Computed values

| Formula | Space group | System | Method | Remark | Result |
|---|---|---|---|---|---|
| GaAl3As2Bi2 | P3m1 | on the lattice of GaAl3As2Sb2 | DFT-LDA | - | average DOS within approximately ±0.2 eV of the Fermi level 0.058 states/eV per atom |
| tetragonal NbRu<sub>5</sub>Si<sub>4</sub> | P4/mmm, no. 123 | - | r2SCAN+SOC | doubtful | average DOS within approximately ±0.2 eV of the Fermi level 0.318 states/eV per atom |
| tetragonal MnSnN<sub>2</sub> | I-42d, no. 122 | on the lattice of ZnSnN2 | GGA-PBEsol | - | average DOS within approximately ±0.2 eV of the Fermi level 0.301 states/eV per atom; spin polarization near E<sub>F</sub> 44.76 %; maximum local spin moment 3.809 Bohr magnetons |
| orthorhombic SnSi<sub>2</sub> | Imma, no. 74 | -2.25% biaxial strain in the (001) plane | GGA-PBEsol | - | average DOS within approximately ±0.2 eV of the Fermi level 0.187 states/eV per atom; strain-induced change in total energy 7.655 meV/atom; average in-plane normal stress (+ tensile, − compressive) -2.174 GPa |
| Zr2PbAsTe2 | P-4m2 | - | vdW-DF-cx | - | average DOS within approximately ±0.2 eV of the Fermi level 0.418 states/eV per atom |
| orthorhombic Ag<sub>2</sub>In | Immm, no. 71 | - | optPBE-vdW | - | average DOS within approximately ±0.2 eV of the Fermi level 0.301 states/eV per atom |
| orthorhombic Hf<sub>2</sub>ZrGa<sub>3</sub> | Cmmm, no. 65 | - | r2SCAN+rVV10 | - | average DOS within approximately ±0.2 eV of the Fermi level 0.588 states/eV per atom |
| trigonal InGa<sub>3</sub>N<sub>3</sub>As | P3m1, no. 156 | - | GGA-PBEsol | - | average DOS within approximately ±0.2 eV of the Fermi level 0.122 states/eV per atom |
| trigonal VSTe | P3m1, no. 156 | - | rVV10 | - | average DOS within approximately ±0.2 eV of the Fermi level 0.822 states/eV per atom; spin polarization near E<sub>F</sub> 79.07 %; maximum local spin moment 1.137 Bohr magnetons |
| LaRuRhP2 | I-4m2 | - | HSE03 | - | average DOS within approximately ±0.2 eV of the Fermi level 0.287 states/eV per atom |
| monoclinic Ta<sub>2</sub>Mn | P2<sub>1</sub>/m, no. 11 | - | rev-vdW-DF2 | - | average DOS within approximately ±0.2 eV of the Fermi level 0.956 states/eV per atom |
| cubic PdNiInSn | F-43m, no. 216 | - | rev-vdW-DF2 | - | average DOS within approximately ±0.2 eV of the Fermi level 0.350 states/eV per atom; mean Fermi velocity ⟨v<sub>F</sub>⟩ 7.691 10⁵ m/s |
| trigonal DyMn<sub>2</sub>O<sub>6</sub> | P-31m, no. 162 | - | r²SCAN | not the ground state | average DOS within approximately ±0.2 eV of the Fermi level 0.950 states/eV per atom; spin polarization near E<sub>F</sub> 0.99 %; maximum local spin moment 5.075 Bohr magnetons |
| tetragonal Ti<sub>2</sub>AlSn | I-4m2, no. 119 | - | optPBE-vdW | - | average DOS within approximately ±0.2 eV of the Fermi level 0.703 states/eV per atom; mean Fermi velocity ⟨v<sub>F</sub>⟩ 3.140 10⁵ m/s |
| rhombohedral Co<sub>2</sub>NiGe<sub>2</sub> | R3m, no. 160 | +1.6% uniaxial strain along [11-20] | AM05 | - | average DOS within approximately ±0.2 eV of the Fermi level 0.518 states/eV per atom |
| Ta<sub>2</sub>GaC MAX phase | - | - | OFR2 | - | average DOS within approximately ±0.2 eV of the Fermi level 0.378 states/eV per atom |
| orthorhombic CaCu<sub>2</sub> | Imma, no. 74 | - | HSE | - | average DOS within approximately ±0.2 eV of the Fermi level 0.319 states/eV per atom |
| tetragonal Y<sub>4</sub>AgCd | P4/mmm, no. 123 | - | HSE12s+SOC | - | average DOS within approximately ±0.2 eV of the Fermi level 1.312 states/eV per atom |
| orthorhombic V<sub>2</sub>PtSi<sub>2</sub> | Immm, no. 71 | - | r²SCAN | - | average DOS within approximately ±0.2 eV of the Fermi level 0.609 states/eV per atom |
| cubic InMgBi | F-43m, no. 216 | at 3 GPa | rSCAN | - | average DOS within approximately ±0.2 eV of the Fermi level 0.269 states/eV per atom; mean Fermi velocity ⟨v<sub>F</sub>⟩ 7.341 10⁵ m/s |
| W2CuRh | Pmm2 | - | DFT-LDA | - | average DOS within approximately ±0.2 eV of the Fermi level 0.659 states/eV per atom; mean Fermi velocity ⟨v<sub>F</sub>⟩ 4.253 10⁵ m/s |
| tetragonal Ru<sub>2</sub>GaP | P4/mmm, no. 123 | - | HSE | - | average DOS within approximately ±0.2 eV of the Fermi level 0.140 states/eV per atom |
| tetragonal Nb<sub>5</sub>Ru | P4/mmm, no. 123 | +0.8% uniaxial strain along [100] | GGA-PBEsol | - | average DOS within approximately ±0.2 eV of the Fermi level 0.777 states/eV per atom; strain-induced change in total energy 0.656 meV/atom; uniaxial stress σ (positive in tension) 1.500 GPa |
| orthorhombic ZrZn<sub>5</sub> | Cmmm, no. 65 | - | LDA+SOC | - | average DOS within approximately ±0.2 eV of the Fermi level 0.372 states/eV per atom |